GGA-PBEsol predicts that antisite disorder in Ni$_{5}$Al$_{3}$ (Cmmm) (long-range order parameter 0.76, where 1 is ordered and 0 random) (remark: a cell changed shape, which a film might not allow) has a ρ of 6.80 g/cm^3 and a (V − V$_{perfect}$)/V$_{perfect}$ at equal number of lattice sites (uncertainty ≥ 0.5 pp) of 1.3 %.